DFT (r2SCAN) predicts that Ni2Pd3Cu (P-3m1, no. 164) has an average volume per atom of 13 Å³ per atom.